With PBEsol on r2SCAN+rVV10 geometries, we obtain for Si substituting for Hf at the 180° domain wall on (010) in ferroelectric orthorhombic (Pca2_1) Hf0.5Zr0.5O2 (with the tetragonal pattern reversed and the polar layers in register, which is locally Pbca, cations ordered in planes that alternate along c, at +1% biaxial strain across the polar axis, charge 0, defect at (0, 0, 0) of the non-polar parent's cell, one defect per 53 Å² of wall, wall moving with oxygen crossing the cation plane) (remark: not checked against measurements; a lower path may be missing) an activation energy for the domain wall to step through the defect (easier direction) of 0.684 eV, an activation energy of the single wall step that crosses the defect, taken in the harder direction of 1.083 eV, a maximum cumulative energy rise as the domain wall passes the defect, easier direction of 1.254 eV and an overall activation energy for the domain wall to cross the defect, harder direction of 1.254 eV.
With HSE06 on r2SCAN+rVV10 geometries, we obtain for W substituting for Hf at the 180° domain wall on (100) in ferroelectric orthorhombic (Pca2_1) HfO2 (DW type: tetragonal pattern conserved with no polar-layer offset, charge: +2, defect position in nonpolar parent cell: (0, 0, 0), DW area per defect: 51 Å², DW motion: O stays in its cation tetrahedron) (remark: not checked against measurements; the fixed cell favours places midway through a step; depends on the cell's width; uncorrected for its images' field, which can attract the wall) an activation energy for the domain wall to step through the defect (easier direction) of 0.521 eV, an activation energy of the single wall step that crosses the defect, taken in the harder direction of 0.528 eV, a maximum cumulative energy rise as the domain wall passes the defect, easier direction of 0.521 eV and an overall activation energy for the domain wall to cross the defect, harder direction of 0.528 eV.
With r2SCAN+rVV10, we obtain for Sr in place of Pb at the 180° domain wall on (110) in tetragonal PbTiO3 (with a and b clamped to SrTiO3, charge 0, defect at (0, 0, 0) of the non-polar parent's cell, one defect per 91 Å² of wall) (remark: not checked against measurements) an activation energy for the domain wall to step through the defect (easier direction) of 0.293 eV, an activation energy of the single wall step that crosses the defect, taken in the harder direction of 0.295 eV, a maximum cumulative energy rise as the domain wall passes the defect, easier direction of 0.435 eV, an overall activation energy for the domain wall to cross the defect, harder direction of 0.435 eV and a pristine-wall migration barrier for the same area of wall of 0.339 eV.